Calculated properties

PBE0 predicts that MgS2SeSn2 (I4/mmm) has an absorption edge at α = 10 μm⁻¹ of 2.175 eV, a reflectance (589 nm) of 37.52 %, a real part of the complex refractive index at 589 nm of 4.141, an Im(ñ) at 589 nm of 0.285, a real part of the complex refractive index at 193 nm of 1.547 and an Im(ñ) at 193 nm of 1.943.
HSE06 predicts that KO (P42/mnm) has an absorption edge at α = 10 μm⁻¹ of 6.788 eV, a reflectance (589 nm) of 4.113 %, a real part of the complex refractive index at 589 nm of 1.509, an Im(ñ) at 589 nm of 0.000, a real part of the complex refractive index at 193 nm of 1.620 and an Im(ñ) at 193 nm of 0.068.